{"compound": "F_O in a-InGaZnO₄ (cooling rate 3 K/ps)", "system": "O site, bond lengths before defect formation: 1.87 Å to Ga, 2.06 Å to Zn, 2.12 Å to In, εF at CBM, vs. ½F₂ and ½O₂", "method": "HSE06 (relaxed in HSE06)", "remark": "a learned potential made the glass; not checked against measurements; one site in one model", "charged-state formation energy (q = -1) [eV]": 0.39}